{"formula": "4H-SiC", "sg": "P63mc", "case": "B on C's site next to O on C's site, 4H polytype, charge +1, on the C site with 4 Si at 1.89 Å and the C site with 4 Si at 1.88 to 1.90 Å, atom: B with 4 Si at 1.85 to 1.95 Å, part of the defect", "xc": "PBEsol ΔSCF on r2SCAN geometries", "remark": "such values missed their lab check, which had only other elements", "B 1s binding energy minus that of boron substituting for silicon in charge state -1 [eV]": -2.56}
{"formula": "monolayer MoS2, with one top S in 16 missing", "case": "etch step O3(g) → O (on 3 Mo) + O2 (near the surface, with no covalent bond to it) (O3 breaking its O-O bond), 1.40 nm² surface cell", "xc": "r2SCAN+rVV10", "remark": "not checked against measurements; a spin crossing wasn't calculated; no saddle was found", "E_a from the initial state of the path [eV]": 0.00}
{"formula": "2L MoSe₂ (3R, AbA/BcB)", "case": "with -2% biaxial strain applied, stacking notation starts at the bottom, capitals mark anions", "xc": "rev-vdW-DF2", "remark": "not checked against measurements; sensitive to the choice of valence shells", "vdW gap d_vdW (atomic plane to atomic plane) [Å]": 3.195}
{"formula": "non-crystalline Al₂O₃ with 7.2 surface OH groups per square nanometer", "case": "reaction O-H* + AlMe3 → O-AlMe2* + CH4 (AlMe3 = trimethylaluminium) at a full inhibitor layer of aniline (bound by aniline + OH* → C6H6N* + H2O; 4.5 per nm²), 1.11 nm² supercell", "xc": "r2SCAN+rVV10", "remark": "not checked against measurements; one patch of a glass that a learned potential made; the slab has a lower form", "E_TS relative to the separated reactants [eV]": 0.54, "activation energy E_a referenced to the adsorbed state [eV]": 1.04, "ΔE‡ shift of the TS level by the inhibitor (inhibited − uninhibited, best site on each) [eV]": 2.07, "reaction energy from the separated reactants to the adsorbed products [eV]": -0.72, "reaction energy including product desorption, relative to the separated reactants [eV]": -2.26}
{"formula": "initially clean Cu(110) after adsorption of 22.3 O atoms per nm²", "case": "removal of one surface atom as Cu(g), 0.72 nm² surface cell", "xc": "rev-vdW-DF2//r2SCAN+rVV10", "remark": "not checked against measurements; a rebuilt layer, which a real surface needn't reach; an upper bound; r2SCAN+rVV10's magnetism here may be an artefact", "ΔE_rem (minimum over sites found, any ligands supplied by the surface) [eV]": 4.24}
{"formula": "Nb(N(CH₃)₂)5 surface species on the Si-terminated (101̄2) face of NbSi₂", "xc": "rev-vdW-DF2", "zero-point energy change on adsorption (ΔZPE) [eV]": 0.02, "q_ads (Bader) [e]": 0.05, "ΔΦ upon adsorption (1 adsorbate per 2.05 nm²) [eV]": -0.67, "wavenumber of the stiffest harmonic adsorbate mode [cm⁻¹]": 3060}
{"formula": "dissociative attachment of a free electron to PFCl₂ (gas phase, products PFCl⁻ and Cl)", "xc": "r2SCAN-D4//ωB97X-D3(BJ)", "remark": "not checked against measurements", "thermodynamic threshold energy at 0 K [eV]": 2.43}
{"formula": "amorphous InGaZnO4 (cooled at 270 K/ps)", "case": "Ga atom (neighbours O at 1.80, 1.88 and 1.89 Å; H at 1.61 Å; nearest metal Zn at 2.88 Å; 1.61 Å from the defect) at an O vacancy holding one H (charge +1; as H on metal; the missing O was bonded to 1 In and 2 Ga; nearest metals Ga at 1.8 Å, Ga at 2.0 Å, In at 2.5 Å, In at 3.2 Å and Zn at 3.2 Å)", "xc": "r2SCAN ΔSCF", "remark": "not checked against measurements; a learned potential made the glass; includes a lasting rearrangement of the glass; without the cell's charged background, about 0.2 eV higher per unit of positive charge", "Ga 2p BE shift vs. mean Ga BE of the defect-free film [eV]": 0.70}
{"formula": "H-elimination step cyclo[CH(O)CHCHCHCH]* → cyclo[CCHCH(O)CHCH]* + H* on an Mo(321) slab", "xc": "RPBE//rev-vdW-DF2", "E_a from the adsorbed reactant [eV]": 1.02}
{"formula": "H-terminated Si₀.₅Ge₀.₅(100)-(2×1) with one H per dimer atom", "case": "reaction Si-H* + Zr(NMe2)4 → Si-Zr(NMe2)3* + HNMe2 (ligand exchange on a hydrogen-ended surface), 1.22 nm² surface cell", "xc": "r2SCAN+rVV10", "remark": "one random arrangement of the alloy", "TS distance between the H and N atoms that become bonded [Å]": 1.35, "TS distance between the Zr and Si atoms that become bonded [Å]": 4.46, "transition-state interatomic distance of the Si–H bond broken in the reaction [Å]": 1.79, "transition-state interatomic distance of the Zr–N bond broken in the reaction [Å]": 2.18, "lower bound on the magnitude of the imaginary frequency at the transition state [cm⁻¹]": 946}
{"formula": "5-layer stack of BN in Ab Ba Cb Ba Ab stacking", "case": "registry given bottom first, anions in caps", "xc": "HSE06 on r2SCAN+rVV10 geometries", "remark": "not checked against measurements", "VBM relative to the vacuum level above (at 0.95 of the way from Γ to K) [eV]": -6.554, "projected weight of the highest-energy valence band state on layer 1 from the bottom [%]": 3, "projected weight of the highest-energy valence band state on layer 2 from the bottom [%]": 10, "projected weight of the highest-energy valence band state on layer 3 from the bottom [%]": 73, "projected weight of the highest-energy valence band state on layer 4 from the bottom [%]": 10, "projected weight of the highest-energy valence band state on layer 5 from the bottom [%]": 3}
{"formula": "reaction AlCpI2* → AlI2* + (Cp)* on Al/Sc-terminated Al3Sc(111)", "xc": "harmonic transition-state theory on rev-vdW-DF2", "remark": "this method missed its lab check on barriers", "decadic logarithm of the forward rate coefficient in s⁻¹ at 200 °C": 10.0, "decadic logarithm of the forward rate coefficient in s⁻¹ at 300 °C": 10.5, "decadic logarithm of the forward rate coefficient in s⁻¹ at 400 °C": 10.8, "common logarithm of the rate constant of the back reaction in s⁻¹ per site, at 300 °C and unit coverages": 6.7, "base-10 logarithm of the reactive sticking coefficient at 300 °C": 0.0}
{"formula": "ordered Hf₀.₅Zr₀.₅O₂", "sg": "Pc", "case": "v_O center, polar orthorhombic phase, Hf and Zr in alternate (001) planes, charge +1, spin 1/2, on the O site with 1 Hf and 2 Zr at a mean 2.11 Å, about C1 symmetry, nucleus: O with 2 Zr at 2.14 to 2.15 Å and 2 Hf at 2.14 to 2.29 Å, 2.15 Å from the atom with the most spin", "xc": "r2SCAN on HSE06 geometries", "electric quadrupole interaction constant eQV_zz/h of O-17 [MHz]": -1.21, "∫(ρ↑ − ρ↓) dV over the atom's Voronoi cell [electrons]": 0.015}
{"formula": "amorphous In-Ga-Zn oxide (In:Ga:Zn = 3:1:2)", "case": "Ga atom (bonded to 4 O; 3.70 Å from the defect) at an O vacancy holding one H (charge -1; as H on metal; the missing O was bonded to 2 In, 1 Ga and 1 Zn; nearest metals Ga at 1.9 Å, Zn at 1.9 Å, In at 2.1 Å, In at 2.3 Å and In at 3.7 Å)", "xc": "r2SCAN", "remark": "such values missed their lab check; a learned potential made the glass; metals trap two of the electrons, and in HSE06 such forms are almost never as stable as charge +1", "gallium-71 quadrupolar coupling C_Q [MHz]": 23.2, "electric-field-gradient (EFG) asymmetry η": 0.23}
{"formula": "the reaction O3* → O2* + O* on Rh(111) precovered with 4.0 Cl per nm²", "case": "1.01 nm² cell", "xc": "r2SCAN+rVV10//rev-vdW-DF2", "remark": "not checked against measurements; an adsorbed state may be short-lived; it may split as it lands; the slab's lower magnetic state isn't used", "energy of reaction with all species adsorbed separately [eV]": -2.39}
{"formula": "Si–O bond-breaking reaction of Si(OH)₃-OGa(OH)₂(H₂O) (a molecular model of gallium silicate) with HF and H₃O⁺ acting together in water", "case": "associative mechanism, 3 additional explicit waters, preformed etchant complex at 1 mol/L", "xc": "r2SCAN-D4/SMD//B3LYP-D4", "remark": "this method missed its lab check; in ωB97M-V/SMD it lies below a neighboring minimum, so is no barrier from that side; includes the metal's uptake of water; the metal may hold too few waters; forms with a further bridge, which can be much lower, were left out", "Gibbs free energy of the fourth transition state (H transfer) relative to the separated reactants at 25 °C [kJ mol⁻¹]": -8.6}
{"formula": "reaction SiCl₄(g) + Si₂H₆(g) → SiH₃SiCl₃(g) + SiH₃Cl(g)", "xc": "ωB97X-D3(BJ)", "S(TS) − S(separated reactants) at 298 K and 1 bar on the singlet spin surface [J/(mol K)]": -159.0, "zero-point energy correction to the activation enthalpy from separated reactants (singlet pathway) [kJ mol⁻¹]": 7.1}
{"formula": "polar orthorhombic (Pca21) ZrO₂ with Sr on 3.12% of the cation sites and compensating vacancies on 1.56% of the O sites", "case": "(111) film, +3% biaxial strain, Zr₃₁SrO₆₃ SQS cell, single domain, axis 1 = long axis, axis 3 ∥ P (fluorite reference)", "xc": "LDA", "remark": "not checked against measurements", "piezoelectric stress coefficient e33 [C m⁻²]": -1.43, "piezoelectric stress coefficient e31 [C m⁻²]": -1.00, "piezoelectric stress coefficient e32 [C m⁻²]": -2.34, "piezoelectric stress coefficient e15 [C m⁻²]": -0.09, "piezoelectric stress coefficient e24 [C m⁻²]": 1.21}
{"formula": "Si(100)-(2×1), with one OH and one H on each dimer, and every OH on the same side of the row", "case": "reaction O-H* + Ru(EtCp)2 → O-Ru(EtCp)* + EtCpH (Ru(EtCp)2 = bis(ethylcyclopentadienyl)ruthenium) at a full inhibitor layer of (dimethylamino)trimethylsilane (bound by SiMe3(NMe2) + H* → SiC3H9* + C2H7N; 3.4 per nm²), less one molecule per cell,, 1.18 nm² cell", "xc": "r2SCAN+rVV10", "remark": "not checked against measurements; a higher saddle may lie on the way; a spectator ligand has slipped on or left its metal; an unconfirmed saddle", "E_TS relative to the separated reactants [eV]": 2.93, "activation energy E_a referenced to the adsorbed state [eV]": 3.86}
{"formula": "HI* + O* → OH* + I* on NiAl (110), mixed Al–Ni terminated surface", "xc": "optB88-vdW//rev-vdW-DF2", "remark": "not checked against measurements", "energy of reaction with all species adsorbed separately [eV]": -1.05}
{"formula": "m-HfO₂", "case": "Ta_Hf center", "xc": "r2SCAN", "d_NN(Ta–O) at q = 0 [Å]": 2.02, "Δr(Ta) from the lattice site, q = 0 [Å]": 0.03, "d_NN(Ta–O) at q = -1 [Å]": 2.10, "Δr(Ta) from the lattice site, q = -1 [Å]": 0.06}
{"formula": "β-phase Ga₂O₃ (C2/m) at a doping level of 1.6×10²¹ cm⁻³ (Nb substituting for 4.17% of the Ga atoms)", "case": "uncharged dopants in a regular array, each next to 6 oxygen atoms, r2SCAN lattice as before doping, mirror-only site symmetry, SOC ignored", "xc": "TASK on r2SCAN geometries", "remark": "not checked against measurements; dopant states pin the Fermi level, so the carrier count is an estimate", "E_F − E_C (rigid-band approximation, undoped host at the same electron concentration) [eV]": 0.358, "Fermi-level DOS of the undoped crystal in the rigid-band approximation (RBA) at the same electron density n [per eV per cm³]": 7.9e+20}
{"formula": "gas-phase dissociative electron attachment e⁻ + AlH(NHtBu) → AlH + NHtBu⁻", "xc": "CCSD(T)//ωB97X-D3(BJ)", "remark": "not checked against measurements", "thermodynamic threshold energy at 0 K [eV]": 1.99}
{"formula": "Pt(111) bearing 0.9 terrace F per nm²", "case": "etch step *PtF + *F → PtF2(g) (the Pt is an adatom, and takes F from the terrace), 1.07 nm² surface cell", "xc": "rev-vdW-DF2//r2SCAN+rVV10", "remark": "not checked against measurements; its electronic state is in doubt; the product is barely a minimum", "activation energy of the reverse reaction, measured from the adsorbed products [eV]": 0.03}